Simulation summary

Task: estimate the PBEsol result for a kink in the A step (close-packed, with a square microfacet) on the (111) surface of Al (space group Fm-3m) (derived from the unreconstructed high-index (9 7 13) face with one kink every 7.1 Å and 9.5 Å wide terraces) (remark: the same calculation in r2SCAN+rVV10 missed its lab check; not converged with the slab's thickness or the k-mesh).
Answer: formation energy per kink 81 meV, estimated mean separation of thermally excited kinks (25 °C, independent-kink approximation) 3.6 nm, estimated mean separation of thermally excited kinks (200 °C, independent-kink approximation) 1.3 nm and estimated mean separation of thermally excited kinks (400 °C, independent-kink approximation) 0.86 nm

Task: estimate the RPBE on rescaled PBEsol geometries result for a kink in the B step (close-packed, with a triangular microfacet) on the (111) surface of Rh (space group Fm-3m) (derived from the unreconstructed high-index (17 19 9) face with one kink every 12.0 Å and 7.7 Å wide terraces) (remark: the same calculation in r2SCAN+rVV10 missed its lab check).
Answer: formation energy per kink 234 meV, estimated mean separation of thermally excited kinks (25 °C, independent-kink approximation) 1200 nm, estimated mean separation of thermally excited kinks (200 °C, independent-kink approximation) 42 nm and estimated mean separation of thermally excited kinks (400 °C, independent-kink approximation) 7.9 nm

Q: What does LDA on rescaled PBEsol geometries give for a kink in the A step (close-packed, with a square microfacet) on the (111) surface of Ir (space group Fm-3m) (non-reconstructed (15 13 23) vicinal model, 12.2 Å between kinks, 8.9 Å terraces) (remark: the same calculation in r2SCAN+rVV10 missed its lab check; not converged with the slab's thickness or the k-mesh)?
A: The formation energy per kink is 299 meV, the estimated mean separation of thermally excited kinks (25 °C, independent-kink approximation) is 16000 nm, the estimated mean separation of thermally excited kinks (200 °C, independent-kink approximation) is 210 nm and the estimated mean separation of thermally excited kinks (400 °C, independent-kink approximation) is 24 nm.